First-principles data

compound & case & method & remark & mean length of its O-Si bonds to the surface (before the kick) [Å] & pre-kick Bader charge of the kicked O [e] & average net atomic charge (Bader) per Si atom bonded to it before the recoil is applied [e] \\
\hline
amorphous SiO$_{2}$ with 1.4 free OH groups per nm² & recoil ejection of O from the surface, O atom 0.64 Å below the topmost atom, with 2 O-Si bonds to the surface, recoil along the outward surface normal, 1.45 nm² cell, 0 K & r²SCAN & a learned potential made the glass & 1.67 & -1.60 & 3.21 \\